DFT results

Task: estimate the HSE result for Zn on Si's site next to interstitial Na in diamond cubic Si (Fd-3m) (in its lowest form at each charge).
Answer: trace of the relaxation volume tensor for q = -1, E$_F$ at the VBM 16.2 Å³, ΔV$_{rel}$ (q = -1, E$_F$ = E$_C$) 19.1 Å³, ∂E^f/∂ε$_{biax}$, (001) plane, tensile ε > 0, q = -1, E$_F$ = VBM -125 meV/%, lowest slope of formation energy vs. tensile strain among defect orientations, uniaxial stress along [110], charge -1, Fermi level at the valence band maximum -61 meV/% and maximum strain derivative of the defect formation energy over orientations, uniaxial tension along [110], charge state -1, Fermi level at the VBM -56 meV/%

Task: estimate the r²SCAN result for D019 Rh$_3$Mo (cell and coordinates from the r²SCAN meta-GGA).
Answer: Sharvin conductance per unit area through the (0001) plane 0.857 ×10¹⁵ S/m², Sharvin conductance per unit area through the (10$\bar{1}$0) plane 0.751 ×10¹⁵ S/m², Sharvin conductance per unit area through the (11$\bar{2}$0) plane 0.756 ×10¹⁵ S/m² and Sharvin conductance per unit area through the (10$\bar{1}$1) plane 0.882 ×10¹⁵ S/m²

Task: estimate the r²SCAN result for Ca–vacancy pair on the Al sublattice in CaAl$_4$ (I4/mmm, #139) (remark: not checked against measurements).
Answer: pressure derivative of the migration enthalpy, ∂H$_m$/∂p, for hops along c 17.5 Å³, attempt frequency ν* along the c axis (Vineyard) 23 THz and absolute value of the imaginary vibrational frequency at the transition state for the jump along the c axis 2.1 THz

Q: What does transition-state theory on optB88-vdW//r²SCAN+rVV10 give for the reaction Hf(NMe2)4 → C8H23HfN4* + H* (by C-H scission; Hf(NMe2)4 = tetrakis(dimethylamido)hafnium) at a full inhibitor layer of acetic acid (bound by AcOH → C2H3O2* + ½ H2; 7.6 per nm²), less one molecule per cell, on Ru(0001) (clean surface) (1.57 nm² slab cell, gas phase at 10 Pa) (remark: not checked against measurements; a product has no bond to the surface, and might desorb; an unconfirmed saddle; with estimated vibrations)?
A: The log10 of the reverse rate constant in s⁻¹ at 250 °C is 10.7.

Q: What does ωB97X-D3(BJ) give for gaseous W(SiH3O)(OH)Cl2?
A: The electric dipole magnitude is 2.24 D.

Task: estimate the r²SCAN+rVV10 result for rutile-type TiO$_2$ with 1 Al and 1 V substituted on the Ti sublattice per 16-formula-unit cell (minimum-energy configuration among those examined, no residual stress, sp. gr. Cm) (remark: not checked against measurements).
Answer: proportion of the valence band edge derived from oxygen states 0.98, fraction of V character at the bottom of the conduction band 0.67, fraction of Ti character at the bottom of the conduction band 0.18 and fraction of O character at the bottom of the conduction band 0.15

Q: What does PBEsol on r²SCAN+rVV10 geometries give for a rutile TiO$_2$ supercell (8 formula units) with 1 Hf substituting for Ti (fully strained epitaxial (110) film on MoO$_2$, monoclinic Cm phase, ideal rutile axes, a ≤ b) (remark: not checked against measurements; for one orientation of the dopants)?
A: The average a-axis dynamical effective charge of titanium is 5.38 e, the mean titanium dynamical effective charge along the b axis is 5.38 e, the site-averaged BEC of Ti along c is 7.13 e, the average a-axis dynamical effective charge of hafnium is 5.54 e, the mean hafnium dynamical effective charge along the b axis is 5.54 e and the site-averaged BEC of Hf along c is 7.12 e.

Task: estimate the rev-vdW-DF2//r²SCAN+rVV10 result for an inhibitor layer of acetylacetone (enol) (bound by Hacac → C5H7O2* + ½ H2) on Pt(111) (clean surface) (A = 1.67 nm² per cell) (remark: r2SCAN+rVV10 missed its lab check on layers' densities and losses; the first product reacted further).
Answer: reaction energy per added molecule from 0 to 0.6 per nm² -1.03 eV, reaction energy per added molecule from 0.6 to 1.2 per nm² -1.00 eV, reaction energy per added molecule from 1.2 to 1.8 per nm² -0.92 eV, reaction energy per added molecule from 1.8 to 2.4 per nm² -0.68 eV and reaction energy per added molecule from 2.4 to 3 per nm² -0.10 eV

Task: estimate the ωB97X-D3(BJ) result for gaseous ZrCl⁻ (triplet, anion of: zirconium monochloride).
Answer: Zr-Cl internuclear distance 2.450 Å

Q: What does r²SCAN give for H_i in a-In-Ga-O (In:Ga = 1:5) (n = 32 electron-trap sites, E$_F$ = E$_{CBM}$) (remark: a learned potential made the glass)?
A: The share of sites most stable in charge state +1 is 100 %.

Q: What does rev-vdW-DF2 give for the (101) facet of Mo$_5$Si$_3$ (I4/mcm, #140) (outer planes as cut: Mo/Mo/Si/Mo at depths of 0.0/0.7/1.1/1.3 Å, axes: 9.7 × 9.7 × 4.9 Å) (remark: not checked against measurements)?
A: The work function φ is 4.46 eV.

Task: estimate the rev-vdW-DF2 result for the splitting of surface-bound Mo(NH)Cl$_2$ into surface-bound MoNCl$_2$ and one hydrogen adatom on the (001) face of beta-Mo$_2$N terminated by molybdenum and nitrogen (remark: this method missed its lab check; the barrier may be too low, as DFT didn't follow the whole path).
Answer: E$_a$ from the adsorbed reactant 0.89 eV

Q: What does LC-ωPBE-D3(BJ)/SMD//B3LYP-D4 give for the wet-etch step in which H$_3$PO$_4$ in water breaks the Ga-As bond of the GaAs cluster model Ga(OH)$_2$(H$_2$O)-AsH$_2$ (3 additional explicit water molecules, 1 M etchant, pathway in which the metal first binds the incoming group) (remark: this method missed its lab check; the change with temperature is unreliable; the metal has fewer neighbors than in many solids, so may react far more easily than its film; the metal may hold too few waters; ωB97M-V's barriers on metals are below measured ones)?
A: The common logarithm of the transition-state theory (TST) rate per bond per second in 1 molar etchant at 80 °C is 4.3 and the common logarithm of the transition-state theory (TST) rate per bond per second in 1 molar etchant at 160 °C is 5.8.

Task: estimate the RPBE//rev-vdW-DF2 result for the reaction Al(CH3)2I* → Al(CH3)I* + CH3* on Cu(111) (remark: this method puts whole depositions too far uphill; a bond is so stretched that an adsorbate may be little more than its pieces).
Answer: reaction energy relative to isolated adsorbed species, without coadsorbate interactions 0.54 eV

Task: estimate the r²SCAN+SOC result for CaAg (Cmcm) (remark: not checked against measurements).
Answer: A$_{FS}$ (sum of spin-up and spin-down) 22.3 Å⁻², Fermi velocity averaged over the Fermi surface 7.07 ×10⁵ m/s and density of states at the Fermi level 0.650 states/(eV atom)

Q: What does PBE0-D3(BJ)//ωB97X-D3(BJ) give for the gas-phase ligand exchange TiCpCl3 + Al(CH3)3 → Ti(CH3)CpCl2 + Al(CH3)2Cl (remark: not checked against measurements)?
A: The reaction enthalpy ΔH$_r$ (298 K) is -7.8 kJ mol⁻¹.